Calculated properties

With rev-vdW-DF2//r2SCAN+rVV10, we obtain for imidazole adsorbed on amorphous SiO2 surface bearing 4.1 OH groups per nm² (simulation cell cross-section 1.45 nm²) (remark: not checked against measurements; one patch of a glass that a learned potential made; the slab has a lower form) a molecular adsorption energy (negative if bound) of -1.28 eV.